First-principles data

With PET-OMAD-S (machine-learned potential), we obtain for a 2D sheet of TaMoS4 (+1% uniaxial strain in its plane, at right angles to a shortest lattice vector, other dimensions held) a total energy per atom referenced to zero strain of 0.952 meV atom⁻¹ and a σ_2D (uniaxial, tensile positive) of 1.007 N/m. Calculations on VAl3O6 (R3, #146) (+2% biaxial strain in the (0001) plane, other dimensions held) with PBE (remark: doubtful) yield a total energy per atom referenced to zero strain of 11.81 meV atom⁻¹. Calculations on Ba2Mn3As2O2 (I-4m2) (-2% uniaxial strain along [110]) with MACE-MPA-0 (machine-learned potential) yield a total energy per atom referenced to zero strain of 2.219 meV atom⁻¹ and a uniaxial normal stress (compression negative) of -1.607 GPa. Calculations on Cd2HgS2Se (P3m1, #156) (+0.8% biaxial strain in the (0001) plane) with PET-MAD-S 1.6 (machine-learned potential) yield a total energy per atom referenced to zero strain of 0.893 meV atom⁻¹ and an average in-plane stress (σ_xx + σ_yy)/2 (tensile > 0) of 0.675 GPa. With LDA, we obtain for MgZnO2 (R-3m, #166) (-2.4% biaxial strain in the (0001) plane) a total energy per atom referenced to zero strain of 13.32 meV atom⁻¹ and an average in-plane stress (σ_xx + σ_yy)/2 (tensile > 0) of -9.792 GPa. Calculations on Cu4InGa3O8 (P-3m1, #164) (+3% biaxial strain in the (0001) plane, other dimensions held) with SevenNet-l3i5 (machine-learned potential) yield a total energy per atom referenced to zero strain of 17.76 meV atom⁻¹ and an average in-plane stress (σ_xx + σ_yy)/2 (tensile > 0) of 7.367 GPa. Calculations on SiMo4Ge7 (Pm, #6) (+1% biaxial strain in the (001) plane) with PET-OMAD-S (machine-learned potential) yield a total energy per atom referenced to zero strain of 3.244 meV atom⁻¹ and an average in-plane stress (σ_xx + σ_yy)/2 (tensile > 0) of 3.354 GPa. Calculations on Ca3Hf3Al2C2 (P-4m2, #115) (+0.5% uniaxial strain along [110]) with MACE-MPA-0 (machine-learned potential) yield a total energy per atom referenced to zero strain of 0.245 meV atom⁻¹ and a uniaxial normal stress (compression negative) of 0.769 GPa. With MACE-MPA-0 (machine-learned potential), we obtain for Ba2LaCu2TlO7 (Pmm2) (-0.5% uniaxial strain along [001]) a total energy per atom referenced to zero strain of 0.153 meV atom⁻¹ and a uniaxial normal stress (compression negative) of -0.632 GPa. Calculations on Cd3HgSTe3 (Pm, #6) (+1% biaxial strain in the (100) plane) with RPBE yield a total energy per atom referenced to zero strain of 1.466 meV atom⁻¹ and an average in-plane stress (σ_xx + σ_yy)/2 (tensile > 0) of 0.643 GPa. With LDA, we obtain for YGe2SbTe5 (P3m1, #156) (+2.4% uniaxial strain along [0001], other dimensions held) a total energy per atom referenced to zero strain of 3.389 meV atom⁻¹ and a uniaxial normal stress (compression negative) of 1.653 GPa. With GFN1-xTB (tight binding), we obtain for InGa5P6 (P3m1, #156) (+1.8% shear strain between [1-100] and [11-20]) a total energy per atom referenced to zero strain of 0.798 meV atom⁻¹ and a shear component of the stress tensor of 0.648 GPa. Calculations on GeSi3O8 (C2/m, #12) (+2.25% biaxial strain in the (010) plane, other dimensions held) with rigid-ion Morse (force field) yield a total energy per atom referenced to zero strain of 14.54 meV atom⁻¹ and an average in-plane stress (σ_xx + σ_yy)/2 (tensile > 0) of 11.04 GPa. With SevenNet-0+D3(BJ) (machine-learned potential), we obtain for GeSi2O6 (C2) (+1.5% biaxial strain in the (100) plane) a total energy per atom referenced to zero strain of 1.580 meV atom⁻¹ and an average in-plane stress (σ_xx + σ_yy)/2 (tensile > 0) of 1.309 GPa. With GFN1-xTB (tight binding), we obtain for h-BN (P63/mmc) (-3% uniaxial strain along [11-20], other dimensions held) a total energy per atom referenced to zero strain of 23.04 meV atom⁻¹ and a uniaxial normal stress (compression negative) of -27.54 GPa. Calculations on SiGe (Ama2, #40) (-1% uniaxial strain along [010]) with MACE-MPA-0 (machine-learned potential) yield a total energy per atom referenced to zero strain of 0.552 meV atom⁻¹ and a uniaxial normal stress (compression negative) of -0.805 GPa.